Calculated properties

crystal, case, theory, remark, quadrupole coupling C_Q of ¹⁷O [MHz]
low-density non-crystalline InGaZnO4 (mass density 4.75 g/cm³), "O atom (bonded to 2 In and 1 Ga at 1.82 to 2.31 Å), quenched, defect-free, sample ID 1", LAK on r2SCAN geometries, such values missed their lab check; a learned potential made the glass, 4.35